Calculations on the SrCu2Se2 (11-20) surface (No. 164) (t_film = 4.1 Å) with HISS yield an electron affinity of 2.2 eV.

With HSE06, we obtain for the ordered LaP0.5As0.5 (11-20) surface (No. 166) (t_film = 4.3 Å) (remark: doubtful: this k-mesh is coarse for a metal) an electron affinity of 2.3 eV.

With SOGGA, we obtain for a (001) slab of LiCaAs (around 8 angstroms thick, outermost calcium swapped out for cadmium) an electron affinity of 3.1 eV.

Calculations on the Na3LaCl6 (11-20) surface (No. 148) (t_film = 14.0 Å) with HLE17 yield an electron affinity of 6.6 eV.

Calculations on Br substituting for Se in a sheet of Mo2S2SeTe (1 in 6) with r2SCAN (remark: doubtful) yield an electron affinity of 3.9 eV.

With HSE06, we obtain for a (110) slab of CdSnSb2 (ca. 14 Å thick) an electron affinity of 4.3 eV.

With WC, we obtain for the SrTlO2Br (010) surface (No. 11) (t_film = 8.7 Å) an electron affinity of 3.2 eV.

With MS1, we obtain for the TlTaF6 (11-20) surface (No. 166) (t_film = 3.9 Å) an electron affinity of 3.3 eV.

Calculations on the ordered GaP0.5Sb0.5 (110) surface (No. 122) (t_film = 4.1 Å) with r2SCAN yield an electron affinity of 3.7 eV.

Calculations on the SnBiSe3 (010) surface (No. 11) (t_film = 4.0 Å) with LDA yield an electron affinity of 4.8 eV.

With HSE06, we obtain for the (100) surface of Cs2GeCl5Br (I4mm) (3.7 Å film) an electron affinity of 3.7 eV.

With HSE06, we obtain for a (010) slab of NaGaO2 (ca. 7 Å thick) an electron affinity of 2.9 eV.

Calculations on the high-pressure orthorhombic FeP4 (110) surface (t_film = 8.9 Å) with TASK yield an electron affinity of 4.4 eV.

Calculations on the LaOH (11-20) surface (No. 166) (t_film = 4.0 Å) with r2SCAN yield an electron affinity of 1.0 eV.

With HSE06, we obtain for the Mg2CdSe3 (010) surface (No. 9) (t_film = 6.3 Å) an electron affinity of 3.4 eV.

With LDA, we obtain for an isolated sheet of Ge4SSe2Te (No. 6) (thickness of 2 layers) (remark: doubtful) an electron affinity of 3.8 eV.

Calculations on a (001) slab of ZnWO4 (approximately 8 Å in thickness, {101}-oriented in the parent tetragonal frame, sulfur in place of the outermost oxygen) with r2SCAN yield an electron affinity of 5.5 eV.

Calculations on the IrPTe (001) surface (No. 198) (t_film = 15.1 Å) with r2SCAN yield an electron affinity of 4.6 eV.

With vdW-DF-cx, we obtain for an isolated sheet of Sc2Bi2Sb2Te9 (No. 8) (thickness of 2 layers) an electron affinity of 4.2 eV.

With SCAN+rVV10, we obtain for the InNbO4 (010) surface (No. 13) (t_film = 5.8 Å) an electron affinity of 3.9 eV.

With r2SCAN, we obtain for a (100) slab of Rb2PBr5 (around 12 Å in thickness, indices relative to the ordered structure's axes, outermost Br exchanged for I) an electron affinity of 3.5 eV.

Calculations on the ordered Sr0.8Ca0.2O (001) surface (No. 87) (t_film = 5.1 Å) with SCAN+rVV10 yield an electron affinity of 1.1 eV.

With PBEsol, we obtain for the Ba2HfSe4 (100) surface (No. 139) (t_film = 7.7 Å) an electron affinity of 3.5 eV.

With vdW-DF3-opt1, we obtain for the MgCd2ZnSe4 (11-20) surface (No. 156) (t_film = 10.5 Å) an electron affinity of 4.4 eV.

With HSE06, we obtain for the K2NiCl4 (001) surface (No. 139) (t_film = 15.0 Å) an electron affinity of 3.3 eV.

With HLE17, we obtain for the (010) surface of NaC (Immm) (8.1 Å film) an electron affinity of 2.1 eV.

Calculations on the KNCO (11-20) surface (No. 160) (t_film = 10.4 Å) with BLYP yield an electron affinity of 0.9 eV.

With r2SCAN, we obtain for the SrRu2O6 (11-20) surface (No. 162) (t_film = 10.5 Å) an electron affinity of 5.1 eV.

With HSE06, we obtain for the Al2WO6 (11-20) surface (No. 162) (t_film = 7.2 Å) (remark: doubtful: the cell's symmetry or starting geometry may have kept it from a lower structure) an electron affinity of 4.7 eV.

With r2SCAN, we obtain for the Na4OI2 (100) surface (No. 139) (t_film = 4.6 Å) an electron affinity of 1.8 eV.

Calculations on the (010) surface of LaCuO3 (Pbcm) (6.3 Å film) with WC yield an electron affinity of 4.1 eV.

Calculations on the In5PAs2Sb2 (100) surface (No. 119) (t_film = 6.6 Å) with LDA yield an electron affinity of 4.6 eV.